Computed values

With rVV10, we obtain for NbSnS2Se2 in C2/m a density of states within about 0.2 eV of the Fermi energy of 0.411 states/eV per atom, an isotropic shear modulus μ (Hill approximation) of 20.65 GPa, a Hill-averaged Young's modulus of 52.22 GPa and a Hill-averaged Poisson ratio of 0.265.

Calculations on Ni4CuSn2Sb in I4/mmm, no. 139 with PBEsol yield a V/N of 16.1 Å³/atom.